First-principles data

With r²SCAN, we obtain for tetragonal Zn2NiCo (P4/mmm, no. 123) a bare conduction-electron plasma energy E_p of 3.76 eV, a lowest bulk plasmon energy of 14.09 eV, a LSPR quality factor −ε′/ε″ (λ = 633 nm) of 0.54, a solar absorptivity of the opaque material of 36 %, a T_vis of a 10 nm film of 29 % and a mean imaginary dielectric constant ε₂ due to interband transitions at wavelengths of 800 to 2500 nm of 50.
Calculations on MgAu6Ga (P4/mmm) with r²SCAN yield a bare conduction-electron plasma energy E_p of 7.22 eV, a minimum unscreened ħω_p over polarizations of 7.15 eV, a LSPR quality factor −ε′/ε″ (λ = 633 nm) of 0.88, a solar absorptivity of the opaque material of 25 %, a T_vis of a 10 nm film of 36 % and a hyperbolic window width of 0.00 eV.